Calculated properties

compound & system & functional & remark & specific resistance added to the clean boundary's [fΩ m²] & specific resistance [fΩ m²] & mean electron reflection probability [%] & Landauer conductance per area [×10¹⁵ S/m²] \\
\hline
fcc Ir Σ5 (310)[001] symmetric tilt grain boundary with Zn segregant & Ir-site substitution, solute areal density 4.28 nm⁻² & PBEsol + spin-orbit coupling + Landauer transport & the same calculation in r2SCAN missed its lab check on pure metals' clean boundaries; the solute changed the boundary's structure; may not be converged & -0.055 & 0.771 & 60.0 & 0.7790 \\